Simulation summary

With r2SCAN, we obtain for the recoil ejection of ZrF from the surface of initially bare monoclinic ZrO2(-111), then modified (O replaced by 2 F: 0.8 per nm²) (kick along the outward normal to the group ZrF as a whole with ligands that it shared with its neighbours, which has 5 Zr-O, 1 Zr-F and 1 F-Zr bonds to the surface and whose Zr lies 1.15 Å below the highest atom, 1.33 nm² cell at 0 K) a mean Bader charge of the F bonded to it (before the kick) of -0.78 e, a mean Bader charge of the O bonded to it (before the kick) of -1.31 e and a mean Bader charge of the Zr bonded to it (before the kick) of 2.67 e.